Q: What does rev-vdW-DF2 give for ordered Hf₀.₅Zr₁.₅Au (P4mm)?
A: The density of states within about 0.2 eV of the Fermi level is 0.527 states/eV per atom.

Task: estimate the r2SCAN+SOC result for NbPt₂ (Immm).
Answer: density of states within about 0.2 eV of the Fermi level 0.530 states/eV per atom and mean Fermi velocity 6.107 10⁵ m/s

Task: estimate the vdW-DF-cx result for Y₃O (R3̄c).
Answer: density of states within about 0.2 eV of the Fermi level 1.044 states/eV per atom

Task: estimate the HSE06 result for NbVMo4 (Cmmm).
Answer: density of states within about 0.2 eV of the Fermi level 0.363 states/eV per atom

Task: estimate the r²SCAN result for Y₄ScAl₅ (P4/mmm).
Answer: density of states within about 0.2 eV of the Fermi level 0.369 states/eV per atom

Q: What does AM05 give for BaLaCoSe₄ (I4mm)?
A: The density of states within about 0.2 eV of the Fermi level is 0.549 states/eV per atom.

Q: What does PBEsol give for YMnCo₄ (F4̄3m)?
A: The density of states within about 0.2 eV of the Fermi level is 1.149 states/eV per atom, the spin polarisation near the Fermi level is -73.65 % and the largest spin moment on one atom is 3.640 μB.

Q: What does rVV10 give for Hf₂Zr₃In (P4/mmm)?
A: The density of states within about 0.2 eV of the Fermi level is 1.272 states/eV per atom.